Calculated properties

Si on Al's site next to a vacancy of Al in α-Al2O3 in R-3c (charge +1, spin 3/2, about C3 symmetry, nucleus: Al with 6 O at 1.84 to 1.99 Å, 1.87 Å from the atom with the most spin, mean of 3 alike) was studied in r²SCAN on HSE06 geometries (remark: the ground state is unsure; the isotropic part lacks core polarization), where its a_iso(²⁷Al) equals -6.50 MHz and its axial hyperfine coupling constant b of ²⁷Al with A∥ = a + 2b equals 0.35 MHz.